First-principles data

crystal & symmetry & system & theory & remark & electron effective mass [m₀] \\
\hline
Li4SO3H4 & Pm & - & DFT-PBEsol & - & 0.51 \\
ScSe2 & P-1 & freestanding sheet, 2 ML & HSE06+D3 & doubtful & 0.84 \\
AsSe2 & C2 & freestanding sheet, 1 layer thick & DFT (LDA) & - & 0.81 \\
YBr3 & R-3 & - & rVV10 & - & 1.47 \\